First-principles data

According to DFT (PBEsol), O diffusion along the Σ19 (331)[1-10] symmetric tilt grain boundary in fcc Cu (remark: the same calculation in r2SCAN missed its lab check) has a diffusion activation energy along [1-10], including any defect formation of 0.15 eV, a diffusion activation energy along [11-6], including any defect formation of 1.29 eV, a change in diffusion activation energy from bulk to boundary (direction of lowest activation energy) of -0.42 eV and a Q_gb − Q_v + E_seg (minimum over directions, E_seg < 0 for segregation) of -1.53 eV.
According to DFT (PBEsol), iridium diffusion in the Rh lattice (remark: the same calculation in r2SCAN missed its lab check) has an overall diffusion activation energy (migration plus any defect formation) of 4.44 eV.